WGe₅C₆ (C222, orthorhombic) / PET-OMAD-S (machine-learned potential) / lowest optical phonon at the zone centre (negative if imaginary) 137.4 cm⁻¹
Al4Pb (I4/m) / hybrid DFT (HSE06) / volume 20.0 Å³ per atom
KRb₂Cu₃P₂ (R3̄m, rhombohedral) / DFT (r2SCAN) / volume 25.2 Å³ per atom
Ti₄SiC₂Sb (P6̄m2, hexagonal) / SevenNet-l3i5 (machine-learned potential) / elastic constant C44 65.48 GPa / Poisson's ratio (Hill average) 0.305 / longitudinal speed of sound in a polycrystal 6.510 km/s / transverse speed of sound in a polycrystal 3.447 km/s / elastic Debye temperature 475.6 K
Sc₃InO (Pm3̄m, cubic) / BEEF-vdW / lowest optical phonon at the zone centre (negative if imaginary) 149.0 cm⁻¹
Zn₂GeTe₄ (I4̄2m, tetragonal), ε_[100] = +1.5%, uniaxial / B3PW91 / calculated smallest direct gap 2.138 eV
Rb4HClBr2 (P2/m) / hybrid DFT (HSE06) (remark: without LO-TO splitting) / highest zone-center phonon 448 cm⁻¹
Te (P3121), +1% uniaxial strain along [0001] / DFT (PBEsol) (remark: doubtful: it relaxed to a cell whose proportions differ from the given one's by over 8%) / lowest optical phonon at the zone centre (negative if imaginary) 80.55 cm⁻¹
InAlPAs (R3m, rhombohedral), P = 2 GPa / TPSSh / calculated band gap 2.01 eV
MgZn₂O₃ (I4̄m2, tetragonal) / DFT (r2SCAN) / volume 11.8 Å³ per atom
Li2MgHgN2 (R3m) / DFT (PBEsol) / shear modulus (Hill average) 47.42 GPa / Young's modulus (Hill average) 121.8 GPa / elastic constant C11 152.6 GPa / elastic constant C12 39.41 GPa / elastic constant C13 83.88 GPa / elastic constant C33 129.4 GPa
VHgBr₄ (C2/m, monoclinic) / HSE06+D3(BJ) (remark: not the ground state; without LO-TO splitting) / highest zone-center phonon 237 cm⁻¹
Cu₂NiPt (P4/mmm, tetragonal) / hybrid DFT (HSE06) (remark: without LO-TO splitting) / highest zone-center phonon 239 cm⁻¹
MoPt2-type WPt₂, ε_[100] = -2.25%, uniaxial / SCAN+rVV10 (remark: doubtful) / energy relative to the unstrained cell 11.99 meV/atom
Ta₄Co₃ (P6/mmm, hexagonal) / EAM (force field) / bulk modulus 154 GPa
TiVC (Cm, monoclinic) / DFT (PBEsol) / density of states within about 0.2 eV of the Fermi level 0.863 states/eV per atom / shear modulus (Hill average) 96.70 GPa / Young's modulus (Hill average) 253.4 GPa / Poisson's ratio (Hill average) 0.310 / longitudinal speed of sound in a polycrystal 8.154 km/s / transverse speed of sound in a polycrystal 4.278 km/s